Ta2VN3 (P-6) (with the lattice vectors of Ta2NbN3) was studied in DFT-PBE, where its ρλ product along [001] equals 34.34 10⁻¹⁶ Ω m².

Within DFT-PBE, hcp Cd (P63/mmc) is found to have a ρλ product along [001] of 12.36 10⁻¹⁶ Ω m².

AuPdSnBi (P3m1) was studied in DFT-PBEsol, where its ρλ product along [001] equals 14.39 10⁻¹⁶ Ω m².

Within DFT-PBEsol, TaMo2CN2 (P-6m2) (with the lattice vectors of TaNb2CN2) is found to have a ρλ product along [001] of 14.73 10⁻¹⁶ Ω m².